DFT results

We ran WC on AgSbS (space group C2/m, #12) (under 6 GPa pressure) and found that its calculated bandgap energy is 0.00 eV.